| formula | case | method | remark | result |
|---|---|---|---|---|
| Bi_4 on unpassivated Si(100) p(2×2) (buckled-dimer reconstruction) | not reacted with the substrate | HSE06+D3(BJ)//r²SCAN+rVV10 | the same calculation in r2SCAN+rVV10 missed its lab check | energy change on going from the flat-lying to the heaped or upright form 0.64 eV |
| hexagonal La₂O₃ | substitutional Ge impurity at the La site paired with H at an interstitial site (Ge_{La}–Hᵢ), charge +1, spin 1/2, about Cs symmetry, nucleus: Ge with 4 O at 1.86 to 1.93 Å, part of the defect and with the most spin | DD-PBE0 on HSE06 geometries | this charge is never the stable one; the isotropic part lacks core polarization | ⁷³Ge Fermi contact hyperfine interaction -580 MHz; uniaxial part (A∥ − A_iso)/2 of the Ge-73 hyperfine tensor -12.2 MHz |